When gallium-doped wurtzite Al0.75Sc0.25N (8.33% of cation sites) ((0001) film at -2% biaxial strain, one quasi-random Al32Sc12Ga4N48 cell) is calculated with r2SCAN+rVV10 (remark: not checked against measurements), the piezoelectrically stiffened longitudinal sound velocity along the c axis is 9.50 km s⁻¹.
When lone Nb atom on a substrate-free pristine 1H-MoSe2 single layer (where it lands) is calculated with r2SCAN+rVV10, the Bader partial charge of niobium is 0.93 e, the Hirshfeld magnetic moment of Nb is 2.80 μB, the N↑ − N↓ is 5 μB, the nearest-neighbor Nb–Se distance is 2.50 Å and the nearest-neighbor Nb–Mo distance is 3.06 Å.